First-principles data

N/RuAl(110) (Al–Ru-terminated surface), least strongly bound atom of the N adlayer (5.3 nm⁻², 4 per cell), lowest-energy site, other adatoms remaining on the surface
functional: rev-vdW-DF2
lowest of the three vibrational frequencies of N (host atoms fixed): 404 cm⁻¹
N vib. freq. (fixed host, 2nd highest of 3 modes): 484 cm⁻¹
highest of the three vibrational frequencies of N (host atoms fixed): 593 cm⁻¹

an extra N atom in amorphous Ru80P20, in one cell, at the highest saddle of the easiest endless path, with nearby atoms Ru 1.87, Ru 1.89, Ru 1.95, Ru 2.00 Å away
functional: r2SCAN
remark: a learned potential made the glass; no mode is imaginary here, as the unstable one also moves the host
lowest of the three N vibrational frequencies with host atoms fixed: 269 cm⁻¹
intermediate of the three vibrational eigenfrequencies of the N atom in a static host: 557 cm⁻¹
highest of the three N vibrational frequencies with host atoms fixed: 840 cm⁻¹

subsurface interstitial N under the Ru(10-10) surface, the most weakly bound atom of an adsorbed layer of 10.1 N atoms/nm² (7 per cell), with the others left on the surface, most stable site 2.15 to 4.3 Å deep
functional: rev-vdW-DF2
lowest of the three vibrational frequencies of N (host atoms fixed): 361 cm⁻¹
N vib. freq. (fixed host, 2nd highest of 3 modes): 545 cm⁻¹
highest of the three vibrational frequencies of N (host atoms fixed): 558 cm⁻¹

subsurface N_i in Rh(100), least strongly bound atom of the N adlayer (5.2 nm⁻², 3 per cell), lowest-energy site at a depth of 2.15 to 4.3 Å, other adatoms remaining on the surface
functional: rev-vdW-DF2
lowest of the three vibrational frequencies of N (host atoms fixed): 426 cm⁻¹
N vib. freq. (fixed host, 2nd highest of 3 modes): 468 cm⁻¹
highest of the three vibrational frequencies of N (host atoms fixed): 483 cm⁻¹